First-principles data

At the r2SCAN + spin-orbit coupling level, electrons in Mg2SnSiP4 [I-4, #82] shows a thermoelectric power (TEP) at 300 K with doping of 1e+18 per cubic centimetre of -497 μV K⁻¹, a thermoelectric power (TEP) at 300 K with doping of 1e+19 per cubic centimetre of -302 μV K⁻¹, a thermoelectric power (TEP) at 300 K with doping of 1e+20 per cubic centimetre of -130 μV K⁻¹ and a thermoelectric power (TEP) at 300 K with doping of 1e+21 per cubic centimetre of -47 μV K⁻¹.
At the HSE06 + spin-orbit coupling level, holes in Ba3Mg2Cu2Sb4 [P-3m1, #164] shows a thermoelectric power (TEP) at 300 K with doping of 1e+18 per cubic centimetre of 313 μV K⁻¹, a thermoelectric power (TEP) at 300 K with doping of 1e+19 per cubic centimetre of 136 μV K⁻¹ and a thermoelectric power (TEP) at 300 K with doping of 1e+20 per cubic centimetre of 35 μV K⁻¹.
At the r2SCAN + spin-orbit coupling level, electrons in CaMg2(SO4)3 [P6_3/m, #176] shows a thermoelectric power (TEP) at 300 K with doping of 1e+18 per cubic centimetre of -444 μV K⁻¹, a thermoelectric power (TEP) at 300 K with doping of 1e+19 per cubic centimetre of -250 μV K⁻¹, a thermoelectric power (TEP) at 300 K with doping of 1e+20 per cubic centimetre of -90 μV K⁻¹ and a thermoelectric power (TEP) at 300 K with doping of 1e+21 per cubic centimetre of -19 μV K⁻¹.
At the r2SCAN + spin-orbit coupling level, holes in Zn4Se3S [P-43m, #215] shows a thermoelectric power (TEP) at 300 K with doping of 1e+18 per cubic centimetre of 507 μV K⁻¹, a thermoelectric power (TEP) at 300 K with doping of 1e+19 per cubic centimetre of 312 μV K⁻¹, a thermoelectric power (TEP) at 300 K with doping of 1e+20 per cubic centimetre of 140 μV K⁻¹ and a thermoelectric power (TEP) at 300 K with doping of 1e+21 per cubic centimetre of 51 μV K⁻¹.
At the r2SCAN + spin-orbit coupling level, electrons in Sr2(NO3)(OH)3 [P-62m, #189] shows a thermoelectric power (TEP) at 300 K with doping of 1e+18 per cubic centimetre of -617 μV K⁻¹, a thermoelectric power (TEP) at 300 K with doping of 1e+19 per cubic centimetre of -420 μV K⁻¹, a thermoelectric power (TEP) at 300 K with doping of 1e+20 per cubic centimetre of -228 μV K⁻¹ and a thermoelectric power (TEP) at 300 K with doping of 1e+21 per cubic centimetre of -78 μV K⁻¹.
According to HSE06 + spin-orbit coupling, holes in olivine-type Ca2SnS4 has a thermoelectric power (TEP) at 300 K with doping of 1e+18 per cubic centimetre of 528 μV K⁻¹, a thermoelectric power (TEP) at 300 K with doping of 1e+19 per cubic centimetre of 335 μV K⁻¹, a thermoelectric power (TEP) at 300 K with doping of 1e+20 per cubic centimetre of 172 μV K⁻¹ and a thermoelectric power (TEP) at 300 K with doping of 1e+21 per cubic centimetre of 61 μV K⁻¹.
According to r2SCAN + spin-orbit coupling, electrons in Bi3O2S3 [I4/mmm] (remark: The undoped crystal's own electrons and holes change the coefficient by 10 μV/K or more up to 10¹⁹ per cm³ at 300 K, up to 10¹⁹ at 600 K and up to 10²⁰ at 900 K, and the second set's often at heavier doping and lower temperature too. Those values hang on the gap, and on giving electrons and holes the same relaxation time. r2SCAN usually makes a gap too narrow. HSE06 gives these bands a gap of 0.36 eV) has a thermoelectric power (TEP) at 300 K with doping of 1e+18 per cubic centimetre of -190 μV K⁻¹, a thermoelectric power (TEP) at 300 K with doping of 1e+19 per cubic centimetre of -202 μV K⁻¹ and a thermoelectric power (TEP) at 300 K with doping of 1e+20 per cubic centimetre of -65 μV K⁻¹.
According to r2SCAN + spin-orbit coupling, holes in antifluorite Na2Te has a thermoelectric power (TEP) at 300 K with doping of 1e+18 per cubic centimetre of 632 μV K⁻¹, a thermoelectric power (TEP) at 300 K with doping of 1e+19 per cubic centimetre of 434 μV K⁻¹, a thermoelectric power (TEP) at 300 K with doping of 1e+20 per cubic centimetre of 243 μV K⁻¹ and a thermoelectric power (TEP) at 300 K with doping of 1e+21 per cubic centimetre of 94 μV K⁻¹.
At the HSE06 + spin-orbit coupling level, electrons in Cd4OF6 [P4_2/nmc, #137] shows a thermoelectric power (TEP) at 300 K with doping of 1e+18 per cubic centimetre of -371 μV K⁻¹, a thermoelectric power (TEP) at 300 K with doping of 1e+19 per cubic centimetre of -184 μV K⁻¹ and a thermoelectric power (TEP) at 300 K with doping of 1e+20 per cubic centimetre of -54 μV K⁻¹.
At the r2SCAN + spin-orbit coupling level, holes in Ba2Si5N8 [Pmn21] shows a thermoelectric power (TEP) at 300 K with doping of 1e+18 per cubic centimetre of 693 μV K⁻¹, a thermoelectric power (TEP) at 300 K with doping of 1e+19 per cubic centimetre of 495 μV K⁻¹, a thermoelectric power (TEP) at 300 K with doping of 1e+20 per cubic centimetre of 298 μV K⁻¹ and a thermoelectric power (TEP) at 300 K with doping of 1e+21 per cubic centimetre of 107 μV K⁻¹.
According to DFT-HSE06, electrons in HoP5 [P2_1/m, #11] has a thermoelectric power (TEP) at 300 K with doping of 1e+18 per cubic centimetre of -428 μV K⁻¹, a thermoelectric power (TEP) at 300 K with doping of 1e+19 per cubic centimetre of -232 μV K⁻¹ and a thermoelectric power (TEP) at 300 K with doping of 1e+20 per cubic centimetre of -72 μV K⁻¹.
According to r2SCAN + spin-orbit coupling, holes in PdSi3P2 [P1, #1] (remark: The undoped crystal's own electrons and holes change the coefficient by 10 μV/K or more up to 10¹⁸ per cm³ at 300 K, up to 10¹⁹ at 600 K and up to 10²⁰ at 900 K, and the second set's often at heavier doping and lower temperature too. Those values, of which some even have their sign reversed, hang on the gap, and on giving electrons and holes the same relaxation time. r2SCAN usually makes a gap too narrow. HSE06 gives these bands a gap of 0.35 eV) has a thermoelectric power (TEP) at 300 K with doping of 1e+18 per cubic centimetre of 138 μV K⁻¹, a thermoelectric power (TEP) at 300 K with doping of 1e+19 per cubic centimetre of 266 μV K⁻¹, a thermoelectric power (TEP) at 300 K with doping of 1e+20 per cubic centimetre of 125 μV K⁻¹ and a thermoelectric power (TEP) at 300 K with doping of 1e+21 per cubic centimetre of 41 μV K⁻¹.
According to HSE06 + spin-orbit coupling, holes in Al4CON2 [I-42m] has a thermoelectric power (TEP) at 300 K with doping of 1e+18 per cubic centimetre of 593 μV K⁻¹, a thermoelectric power (TEP) at 300 K with doping of 1e+19 per cubic centimetre of 396 μV K⁻¹, a thermoelectric power (TEP) at 300 K with doping of 1e+20 per cubic centimetre of 205 μV K⁻¹ and a thermoelectric power (TEP) at 300 K with doping of 1e+21 per cubic centimetre of 64 μV K⁻¹.
At the HSE06 + spin-orbit coupling level, holes in BaMg(SO4)2 [R-3, #148] (remark: The holes are so heavy that they may hop rather than move in bands, which the calculation assumes) shows a thermoelectric power (TEP) at 300 K with doping of 1e+18 per cubic centimetre of 725 μV K⁻¹, a thermoelectric power (TEP) at 300 K with doping of 1e+19 per cubic centimetre of 527 μV K⁻¹, a thermoelectric power (TEP) at 300 K with doping of 1e+20 per cubic centimetre of 333 μV K⁻¹ and a thermoelectric power (TEP) at 300 K with doping of 1e+21 per cubic centimetre of 156 μV K⁻¹.
At the r2SCAN + spin-orbit coupling level, holes in Ca3P4 [Fdd2, #43] (remark: The undoped crystal's own electrons and holes change the coefficient by 10 μV/K or more up to 10¹⁹ per cm³ at 900 K, and the second set's often at heavier doping and lower temperature too. Those values hang on the gap, and on giving electrons and holes the same relaxation time. r2SCAN usually makes a gap too narrow. HSE06 gives these bands a gap of 1.47 eV) shows a thermoelectric power (TEP) at 300 K with doping of 1e+18 per cubic centimetre of 671 μV K⁻¹, a thermoelectric power (TEP) at 300 K with doping of 1e+19 per cubic centimetre of 473 μV K⁻¹, a thermoelectric power (TEP) at 300 K with doping of 1e+20 per cubic centimetre of 277 μV K⁻¹ and a thermoelectric power (TEP) at 300 K with doping of 1e+21 per cubic centimetre of 87 μV K⁻¹.
At the HSE06 + spin-orbit coupling level, holes in HfS3 [Cmcm, #63] shows a thermoelectric power (TEP) at 300 K with doping of 1e+18 per cubic centimetre of 493 μV K⁻¹, a thermoelectric power (TEP) at 300 K with doping of 1e+19 per cubic centimetre of 298 μV K⁻¹, a thermoelectric power (TEP) at 300 K with doping of 1e+20 per cubic centimetre of 134 μV K⁻¹ and a thermoelectric power (TEP) at 300 K with doping of 1e+21 per cubic centimetre of 79 μV K⁻¹.
According to HSE06 + spin-orbit coupling, electrons in CaGa2As2 [R-3m, #166] has a thermoelectric power (TEP) at 300 K with doping of 1e+18 per cubic centimetre of -402 μV K⁻¹, a thermoelectric power (TEP) at 300 K with doping of 1e+19 per cubic centimetre of -213 μV K⁻¹, a thermoelectric power (TEP) at 300 K with doping of 1e+20 per cubic centimetre of -74 μV K⁻¹ and a thermoelectric power (TEP) at 300 K with doping of 1e+21 per cubic centimetre of -39 μV K⁻¹.
According to HSE06 + spin-orbit coupling, holes in MgGeO3 [P2_1/m, #11] has a thermoelectric power (TEP) at 300 K with doping of 1e+18 per cubic centimetre of 763 μV K⁻¹, a thermoelectric power (TEP) at 300 K with doping of 1e+19 per cubic centimetre of 565 μV K⁻¹, a thermoelectric power (TEP) at 300 K with doping of 1e+20 per cubic centimetre of 369 μV K⁻¹ and a thermoelectric power (TEP) at 300 K with doping of 1e+21 per cubic centimetre of 186 μV K⁻¹.
At the r2SCAN + spin-orbit coupling level, electrons in Zn4OS3 [P-43m, #215] shows a thermoelectric power (TEP) at 300 K with doping of 1e+18 per cubic centimetre of -289 μV K⁻¹, a thermoelectric power (TEP) at 300 K with doping of 1e+19 per cubic centimetre of -118 μV K⁻¹ and a thermoelectric power (TEP) at 300 K with doping of 1e+20 per cubic centimetre of -32 μV K⁻¹.
At the HSE06 + spin-orbit coupling level, electrons in Mg2CdSeS2 [Cmc21] shows a thermoelectric power (TEP) at 300 K with doping of 1e+18 per cubic centimetre of -309 μV K⁻¹, a thermoelectric power (TEP) at 300 K with doping of 1e+19 per cubic centimetre of -132 μV K⁻¹ and a thermoelectric power (TEP) at 300 K with doping of 1e+20 per cubic centimetre of -35 μV K⁻¹.
At the HSE06 + spin-orbit coupling level, holes in ZrP2Se6 [R3, #146] shows a thermoelectric power (TEP) at 300 K with doping of 1e+18 per cubic centimetre of 646 μV K⁻¹, a thermoelectric power (TEP) at 300 K with doping of 1e+19 per cubic centimetre of 448 μV K⁻¹, a thermoelectric power (TEP) at 300 K with doping of 1e+20 per cubic centimetre of 255 μV K⁻¹ and a thermoelectric power (TEP) at 300 K with doping of 1e+21 per cubic centimetre of 91 μV K⁻¹.
At the r2SCAN + spin-orbit coupling level, holes in NbFeP [Pnma, #62] (remark: The undoped crystal's own electrons and holes change the coefficient by 10 μV/K or more up to 10²¹ per cm³ at 300 K, up to 10²¹ at 600 K and up to 10²¹ at 900 K, and the second set's often at heavier doping and lower temperature too. Those values, of which some even have their sign reversed, hang on the overlap, and on giving electrons and holes the same relaxation time. r2SCAN can close a real gap) shows a thermoelectric power (TEP) at 300 K with doping of 1e+18 per cubic centimetre of -4 μV K⁻¹, a thermoelectric power (TEP) at 300 K with doping of 1e+19 per cubic centimetre of -4 μV K⁻¹, a thermoelectric power (TEP) at 300 K with doping of 1e+20 per cubic centimetre of -4 μV K⁻¹ and a thermoelectric power (TEP) at 300 K with doping of 1e+21 per cubic centimetre of -4 μV K⁻¹.
According to HSE06 + spin-orbit coupling, electrons in Ag2HgSiTeSe3 [Cm, #8] has a thermoelectric power (TEP) at 300 K with doping of 1e+18 per cubic centimetre of -241 μV K⁻¹, a thermoelectric power (TEP) at 300 K with doping of 1e+19 per cubic centimetre of -86 μV K⁻¹ and a thermoelectric power (TEP) at 300 K with doping of 1e+20 per cubic centimetre of -37 μV K⁻¹.
According to HSE06 + spin-orbit coupling, holes in Cd3ZnO4 [P-43m, #215] has a thermoelectric power (TEP) at 300 K with doping of 1e+18 per cubic centimetre of 686 μV K⁻¹, a thermoelectric power (TEP) at 300 K with doping of 1e+19 per cubic centimetre of 488 μV K⁻¹, a thermoelectric power (TEP) at 300 K with doping of 1e+20 per cubic centimetre of 293 μV K⁻¹ and a thermoelectric power (TEP) at 300 K with doping of 1e+21 per cubic centimetre of 116 μV K⁻¹.